{"compound": "Si: silicon with 1 As, 2 N and 1 H added, in charge state +1, structure 6ce1f7", "method": "PBEsol", "energy relative to the starting structure [eV]": -0.50}
{"compound": "SiO2: α-quartz with 1 N, 2 Na and 2 H added, and 1 O removed, in charge state +1, structure efddf3", "method": "DFT (r2SCAN)", "energy relative to the starting structure [eV]": -2.98}
{"compound": "In2O3: In2O3 with 3 O removed, in charge state +2, structure a1f4a3", "method": "PBEsol", "energy relative to the starting structure [eV]": -0.31}
{"compound": "Al2O3: the α-Al2O3(0001) surface with 2 Cl and 2 H added, structure f7db9f", "method": "PBEsol", "energy relative to the starting structure [eV]": 0.10}
{"compound": "HfO2: polar orthorhombic HfO2 with 2 H added, in charge state +2, structure d21ad4", "method": "PBEsol", "energy relative to the starting structure [eV]": -0.38}
{"compound": "Cu: the Cu(111) surface with 1 Cu, 2 O and 1 S added, structure 17988b", "method": "DFT (r2SCAN)", "energy relative to the starting structure [eV]": -1.49}
{"compound": "ZrO2: monoclinic ZrO2 with 1 N, 1 Ti and 1 H added, and 1 Zr removed, in charge state −2, structure 430015", "method": "PBEsol", "energy relative to the starting structure [eV]": -2.19}
{"compound": "Ru: the Ru(0001) surface with 1 B and 2 C added, structure fc66db", "method": "PBEsol", "energy relative to the starting structure [eV]": -1.63}
{"compound": "configuration 05411b of the GaN defect in the +1 charge state, with 2 Ga removed and 1 In, 2 N and 1 Si inserted", "method": "PBEsol", "energy relative to the starting structure [eV]": -1.31}
{"compound": "MgO: MgO with 1 C, 2 O, 1 Ti and 1 H added, and 1 Mg removed, in charge state +1, structure 24feab", "method": "PBEsol", "energy relative to the starting structure [eV]": -9.80}
{"compound": "SiC: 4H-SiC with 3 C removed, structure a740ee", "method": "DFT (r2SCAN)", "energy relative to the starting structure [eV]": -0.70}
{"compound": "TiN: the TiN(001) surface with 1 C, 1 O and 2 H added, and 1 Ti removed, structure 7525f0", "method": "PBEsol", "energy relative to the starting structure [eV]": -0.71}